First-principles data

Formula	Space group	Functional	Cell volume per atom [Å^3/atom]
LaPt	Pmma	r2SCAN+rVV10	23.9